First-principles data

Calculations on a (110) film of ScS (about 11 Å thick, with Lu for the outermost Sc) with PBEsol yield a density of states within about 0.2 eV of the Fermi energy of 0.523 states/eV per atom.
Calculations on a two-dimensional (2D) nanosheet of GeIn2Te4 (#166) (1-layer-thick film) with LDA (VWN) yield a density of states within about 0.2 eV of the Fermi energy of 0.236 states/eV per atom.
With LDA, we obtain for a (110)-oriented TiAu4 surface (#87) (9.1-Å-thick slab) a density of states within about 0.2 eV of the Fermi energy of 0.738 states/eV per atom.
Calculations on TaRe2 (#139) with PBEsol yield a density of states within about 0.2 eV of the Fermi energy of 0.670 states/eV per atom and an average vF of 6.389 10⁵ m/s.
Calculations on CoPdSi2 (P21) with PBE yield a density of states within about 0.2 eV of the Fermi energy of 0.439 states/eV per atom.
Calculations on a (010)-oriented film of TiSi (approximately 10 Å thick) with LDA yield a density of states within about 0.2 eV of the Fermi energy of 0.702 states/eV per atom.
Calculations on a (110)-oriented Au3Cu surface (#123) (8.1-Å-thick slab) with rev-vdW-DF2 yield a density of states within about 0.2 eV of the Fermi energy of 0.317 states/eV per atom.
With PBE, we obtain for RuIrCo (P3m1) a density of states within about 0.2 eV of the Fermi energy of 1.192 states/eV per atom, an average vF of 4.151 10⁵ m/s, a spin polarization P close to the Fermi level of -7.04 % and a maximum site-projected spin moment of 1.244 Bohr magnetons.